First-principles data

GePb₃C₃Sn [Pmm2, orthorhombic], -2.25% [100] uniaxial strain by LAK → electronic density of states near the Fermi level (within about 0.2 eV) 0.169 states/eV per atom
Ag₂LiCl₂Br [P3m1, trigonal], -1.5% biaxial strain parallel to (0001) by PBEsol → theoretical min. direct gap 1.689 eV
GeScSbSe2Te2 [I-4m2], +1.2% uniaxial strain along [001] by PBE → E_strain 1.355 meV per atom, uniaxial stress (tension positive) 1.252 GPa
TiWGe [P6̄2m, hexagonal], -0.5% biaxial strain parallel to (112̄0) by optB88-vdW → electronic density of states near the Fermi level (within about 0.2 eV) 0.863 states/eV per atom
InGaAl₂N₄ [Pmm2, orthorhombic] by PBE → average volume per atom 11.8 Å³/atom
MoB₂ [P6₃/mmc, hexagonal] by PET-OMat-S (machine-learned potential) → Voigt–Reuss–Hill shear modulus 216.3 GPa, aggregate Young's modulus Y (VRH) 525.8 GPa, c11 583.1 GPa, c12 139.9 GPa, c13 176.6 GPa, c33 627.9 GPa; vs lab value: MoB2 (phase not stated): Young's modulus 569 GPa
ScSr2VO6 [P4/mmm], at 6 GPa by PBE → relative volume change -3.771 %
Nb3WMo3 [R3m], +2% biaxial strain in the (0001) plane by r2SCAN → strain perpendicular to the (0001) plane -1.533 %
MoOsSe₂Te₂ [P2/m, monoclinic] by LDA (remark: doubtful: it includes the strain energy of another functional's geometry) → E_f -0.10 eV per atom
Mn₂Fe₂PdNi₃ [Pmmm, orthorhombic] by MACE-MPA-0 (machine-learned potential) → bulk modulus 152 GPa
LiGaO₂ [P4/mmm, tetragonal] by PW91 → hole effective mass (harmonic mean over directions) 1.170 m₀
YTiO₃ [Pm3̄m, cubic], with the lattice vectors of YAlO₃ by PBEsol+U → electronic density of states near the Fermi level (within about 0.2 eV) 0.326 states/eV per atom, maximum spin magnetic moment on a single atom 0.000 μB; vs lab value: unstrained YTiO3 (Pnma): ordered moment 0.77 μB (powder, for Ti, low temperature, neutron diffraction)
C15 Be₂Cu, at 9 GPa by PET-OMat-S (machine-learned potential) → average volume per atom 8.4 Å³/atom
Ga₂NP [P3m1, trigonal], +0.75% [112̄0] uniaxial strain by PET-OMat-S (machine-learned potential) → average volume per atom 16.2 Å³/atom
GdPb₂Sn₃ [P4̄2₁m, tetragonal] by PBE+U → maximum spin magnetic moment on a single atom 7.050 μB
Sr₂SnPbO₆ [P4/mmm, tetragonal] by revPBE → theoretical band gap Eg 0.00 eV